DFT results

We ran hybrid DFT (HSE06) on a sheet of HfSnSeS3 (+1.6% uniaxial strain in its plane, at right angles to a shortest lattice vector) and found that its E_vac − E_CBM is 6.1 eV.
We ran vdW-DF-C09 on a two-dimensional structure of WSSe (+4% uniaxial strain along the shortest lattice vector, other dimensions fixed) and found that its E_vac − E_CBM is 4.0 eV.
When a two-dimensional structure of GaSe is calculated with PBE+D3(BJ), the E_vac − E_CBM is 3.9 eV.
When a two-dimensional structure of WMo3SSe7 (under an in-plane biaxial strain of +2%) is calculated with DFT (r2SCAN) (remark: doubtful), the E_vac − E_CBM is 4.4 eV.
When a two-dimensional structure of Sc2Se2Te (under an in-plane biaxial strain of -0.75%) is calculated with BLYP (remark: doubtful), the E_vac − E_CBM is 4.7 eV.
We ran DFT-PBE on a two-dimensional structure of ordered Ge0.25Sn0.75O and found that its E_vac − E_CBM is 2.6 eV.
We ran DFT-PBEsol on a sheet of SrBi2Te4 and found that its E_vac − E_CBM is 4.5 eV.
When a sheet of SnBi2Se4 is calculated with DFT-PBE (remark: doubtful), the E_vac − E_CBM is 4.6 eV.